First-principles data

When tungstenite (WS$_2$) [No. 194] is calculated with r²SCAN+D3(BJ), the lattice constant a is 3.167 Å and the cell parameter along the c axis is 12.41 Å. Experiment gives WS2 (P63/mmc) a = 3.153, c = 12.323 Å (2H).
When SnGe2SiO8 [P2/m] is calculated with MACE-MPA-0+D3(BJ) (machine-learned potential) (remark: doubtful: the cell and its end members may not have kept one structure), the ΔE$_{mix}$ vs. P2/m Ge$_3$SiO$_8$ and P2/m Sn$_3$SiO$_8$ is 29.73 meV/atom.
When alpha-Ta2C [P-3m1] is calculated with r²SCAN+SOC, the N(E) within ~0.4 eV of E$_F$ is 0.220 states/eV per atom.
When Cs$_3$RbBr$_4$F$_4$ [No. 38] is calculated with GGA-PBEsol, the mean electronic dielectric constant ε$_∞$ is 2.953 and the n$_{avg}$ (long-wavelength limit, mean over directions) is 1.718.